Computed values

reaction Me-amd* → CH3NC(CH3)NCH2* + H* on Ru(10-15) precovered with 17.7 Si per nm², 1.35 nm² cell, Me-amd: N,N'-dimethylacetamidinate / harmonic transition-state theory on optB88-vdW//rev-vdW-DF2 (remark: the same calculation in rev-vdW-DF2 missed its lab check on clean surfaces' barriers; the surface itself rearranges; the layer rearranges into a lower form than its reference; the layer is metastable; a lower path, on which other bonds change too, may exist) / log10(k_1/s⁻¹), forward step, T = 200 °C: -3.8 / log10(k_1/s⁻¹), forward step, T = 300 °C: -0.9 / log10(k_1/s⁻¹), forward step, T = 400 °C: 1.1
the reaction CHCHCCH* → C2H2* + CHC* on Hf/N-terminated HfN(100) / harmonic transition-state theory on RPBE//rev-vdW-DF2 / log10(k_1/s⁻¹), forward step, T = 200 °C: -1.3 / log10(k_1/s⁻¹), forward step, T = 300 °C: 1.3 / log10(k_1/s⁻¹), forward step, T = 400 °C: 3.1 / log10 k_b (s⁻¹ per site, unit coverages) at 300 °C: 4.5
the reaction MoO2F2* → MoOF2* + O* on Mo(110) precovered with 10.7 O per nm², 1.12 nm² cell / harmonic transition-state theory on rev-vdW-DF2 (remark: this method missed its lab check on clean surfaces' barriers; the layer rearranges into a higher form than its reference, and a lower one may exist; the layer has a lower arrangement that the search missed; the barrier may be far too high, as the path may not begin at the reactant's lowest pose) / log10(k_1/s⁻¹), forward step, T = 200 °C: 2.7 / log10(k_1/s⁻¹), forward step, T = 300 °C: 4.4 / log10(k_1/s⁻¹), forward step, T = 400 °C: 5.7
Al(C2H5)F2* → AlF2* + C2H5* on aluminum-terminated D0₂₃-phase ZrAl3(110) / harmonic transition-state theory on optB88-vdW//rev-vdW-DF2 (remark: the same calculation in rev-vdW-DF2 missed its lab check on barriers) / log10(k_1/s⁻¹), forward step, T = 200 °C: 7.3 / log10(k_1/s⁻¹), forward step, T = 300 °C: 8.3 / log10(k_1/s⁻¹), forward step, T = 400 °C: 8.9 / log10 k_b (s⁻¹ per site, unit coverages) at 300 °C: 11.5 / log10 γ at 300 °C, γ = reaction probability per gas-surface collision: 0.0
elementary step CH3C(O)2CHC(O)O* + * → CH3C(O)2CC(O)O* + H* on Rh(100) / harmonic transition-state theory on rev-vdW-DF2 (remark: this method missed its lab check on barriers) / log10(k_1/s⁻¹), forward step, T = 200 °C: 5.3 / log10(k_1/s⁻¹), forward step, T = 300 °C: 6.8 / log10(k_1/s⁻¹), forward step, T = 400 °C: 7.9 / log10 k_b (s⁻¹ per site, unit coverages) at 300 °C: 6.1
SiHCl3(ads) → SiHCl2(ads) + Cl(ads) on Si-terminated CoSi2(111), iPr-dad-precovered at 0.7 nm⁻², 1.49 nm² cell, iPr-dad: 1,4-diisopropyl-1,4-diazabutadiene / harmonic transition-state theory on rev-vdW-DF2 (remark: this method missed its lab check on clean surfaces' barriers) / log10(k_1/s⁻¹), forward step, T = 200 °C: 5.0 / log10(k_1/s⁻¹), forward step, T = 300 °C: 6.2 / log10(k_1/s⁻¹), forward step, T = 400 °C: 7.0 / log10 k_b (s⁻¹ per site, unit coverages) at 300 °C: -1.9 / log10 of the unblocked reaction probability per gas-surface encounter at 300 °C (no blocking by the layer): -5.5
H loss from adsorbed SiH3N(CH3)2 to give SiH2N(CH3)2* and H* on the Ni/Si termination of NiSi(111) after preadsorption of 2.6 PF3/nm², 1.16 nm² surface supercell / harmonic transition-state theory on RPBE//rev-vdW-DF2 (remark: the layer rearranges into a higher form than its reference, and a lower one may exist; an adsorbed state may be short-lived; the saddle has no imaginary mode on a rigid slab; may be too fast, as any rise to the separated fragments isn't counted; the reactant is unbound in this method, so this means little) / log10(k_1/s⁻¹), forward step, T = 200 °C: 6.2 / log10(k_1/s⁻¹), forward step, T = 300 °C: 7.3 / log10(k_1/s⁻¹), forward step, T = 400 °C: 8.1
dissociation of adsorbed C2H6 into adsorbed C2H5 and H on Mo/Si-terminated tetragonal MoSi2(110) / harmonic transition-state theory on r2SCAN+rVV10//rev-vdW-DF2 (remark: the same calculation in rev-vdW-DF2 missed its lab check on barriers) / log10(k_1/s⁻¹), forward step, T = 200 °C: 2.5 / log10(k_1/s⁻¹), forward step, T = 300 °C: 4.2 / log10(k_1/s⁻¹), forward step, T = 400 °C: 5.4 / log10 k_b (s⁻¹ per site, unit coverages) at 300 °C: 8.8 / log10 γ at 300 °C, γ = reaction probability per gas-surface collision: -7.1
elementary step HCO* + * → CH* + O* on Ir(100) / harmonic transition-state theory on RPBE//rev-vdW-DF2 / log10(k_1/s⁻¹), forward step, T = 200 °C: 6.5 / log10(k_1/s⁻¹), forward step, T = 300 °C: 7.7 / log10(k_1/s⁻¹), forward step, T = 400 °C: 8.5 / log10 k_b (s⁻¹ per site, unit coverages) at 300 °C: 4.4
dissociation of adsorbed cyclo[CH(SiI)CHCHCHCH] into adsorbed cyclo[CH(Si)CHCHCHCH] and adsorbed I on the Si-terminated (021) surface of C49-TiSi2 (cell axes ordered a < c < b) / harmonic transition-state theory on r2SCAN+rVV10//rev-vdW-DF2 (remark: the same calculation in rev-vdW-DF2 missed its lab check on barriers; the barrier may be too low, as DFT didn't follow the whole path) / log10(k_1/s⁻¹), forward step, T = 200 °C: 7.4 / log10(k_1/s⁻¹), forward step, T = 300 °C: 8.3 / log10(k_1/s⁻¹), forward step, T = 400 °C: 8.9 / log10 k_b (s⁻¹ per site, unit coverages) at 300 °C: 3.3
reaction Co(iPr-amd)2* → Co(CH3CH(CH2)NC(CH3)NCH(CH3)CH3)(iPr-amd)* + H* on Co/Si-terminated CoSi(100) precovered with 2.6 CH3 per nm², 1.56 nm² cell, iPr-amd: N,N'-diisopropylacetamidinate / harmonic transition-state theory on rev-vdW-DF2 (remark: this method missed its lab check on clean surfaces' barriers; a bond is so stretched that an adsorbate may be little more than its pieces; may be too fast, as any rise to the separated fragments isn't counted) / log10(k_1/s⁻¹), forward step, T = 200 °C: 3.7 / log10(k_1/s⁻¹), forward step, T = 300 °C: 5.4 / log10(k_1/s⁻¹), forward step, T = 400 °C: 6.6
N(CH3)2* → CH3NCH2* + H* on Al/Cu-terminated η2-CuAl(001) (axes b < c < a) / harmonic transition-state theory on rev-vdW-DF2 (remark: this method missed its lab check on barriers; the barrier may be too low, as DFT didn't follow the whole path) / log10(k_1/s⁻¹), forward step, T = 200 °C: 5.5 / log10(k_1/s⁻¹), forward step, T = 300 °C: 6.9 / log10(k_1/s⁻¹), forward step, T = 400 °C: 7.8 / log10 k_b (s⁻¹ per site, unit coverages) at 300 °C: 7.1
formation of Al(CH3)Cl* and CH3* from Al(CH3)2Cl* on the Al/Sc-terminated (111) facet of Al3Sc already carrying 10.3 Sc adatoms per nm², 1.16 nm² surface supercell / harmonic transition-state theory on rev-vdW-DF2 (remark: this method missed its lab check on clean surfaces' barriers; the surface itself rearranges; the program warned about an electronic state; an adsorbed state may be short-lived; it may split as it lands; the barrier may be too high, as the path starts above the reactants' lowest state; may be too fast, as any rise to the separated fragments isn't counted) / log10(k_1/s⁻¹), forward step, T = 200 °C: 6.4 / log10(k_1/s⁻¹), forward step, T = 300 °C: 7.6 / log10(k_1/s⁻¹), forward step, T = 400 °C: 8.5
detachment of the cod ligand from CuO(cod)* on Cu(111), with cod staying adsorbed, cod: 1,5-cyclooctadiene / harmonic transition-state theory on rev-vdW-DF2 (remark: this method missed its lab check on barriers; the saddle has no imaginary mode on a rigid slab) / log10(k_1/s⁻¹), forward step, T = 200 °C: 1.6 / log10(k_1/s⁻¹), forward step, T = 300 °C: 3.7 / log10(k_1/s⁻¹), forward step, T = 400 °C: 5.1 / log10 k_b (s⁻¹ per site, unit coverages) at 300 °C: 12.2
the reaction Al(dmap)I* → AlI* + dmap* on Al/Cu-terminated θ-CuAl2(101), dmap: 1-dimethylamino-2-propoxide / harmonic transition-state theory on r2SCAN+rVV10//rev-vdW-DF2 (remark: the same calculation in rev-vdW-DF2 missed its lab check on barriers) / log10(k_1/s⁻¹), forward step, T = 200 °C: -3.5 / log10(k_1/s⁻¹), forward step, T = 300 °C: -0.5 / log10(k_1/s⁻¹), forward step, T = 400 °C: 1.6 / log10 k_b (s⁻¹ per site, unit coverages) at 300 °C: 5.4
the reaction Al(N(CH3)2)(Me-amd)* → Al(N(CH3)2)* + Me-amd* on Al/Ru-terminated RuAl(110), Me-amd: N,N'-dimethylacetamidinate / harmonic transition-state theory on r2SCAN+rVV10//rev-vdW-DF2 (remark: the same calculation in rev-vdW-DF2 missed its lab check on barriers; the slab's lower magnetic state isn't used) / log10(k_1/s⁻¹), forward step, T = 200 °C: 6.1 / log10(k_1/s⁻¹), forward step, T = 300 °C: 7.2 / log10(k_1/s⁻¹), forward step, T = 400 °C: 7.9 / log10 k_b (s⁻¹ per site, unit coverages) at 300 °C: 10.4
reaction MoO2Cl2* + Si* → MoO2Cl* + SiCl* on Si-terminated Mo3Si(110) precovered with 8.9 Si per nm², 1.35 nm² surface supercell / harmonic transition-state theory on RPBE//rev-vdW-DF2 (remark: an adsorbed state may be short-lived; the surface itself rearranges; the layer rearranges into a higher form than its reference, and a lower one may exist; a lower path, on which other bonds change too, may exist; may be too fast, as any rise to the separated fragments isn't counted; further bonds break past the saddle) / log10 of the site-normalized forward rate constant in s⁻¹ at unit coverages, 200 °C: 3.4 / log10 of the site-normalized forward rate constant in s⁻¹ at unit coverages, 300 °C: 5.0 / log10 of the site-normalized forward rate constant in s⁻¹ at unit coverages, 400 °C: 6.1